DFT results

Formula, Space group, Method, Remark, Excess enthalpy over a mechanical mixture of Pmm2 Ti3TaCo4Si4 and Pmm2 Nb3TaCo4Si4 [meV atom⁻¹]
Co4TaNb2TiSi4, Pmm2, PET-OMat-S (machine-learned potential), doubtful: the cell and its end members may not have kept one structure, 9.822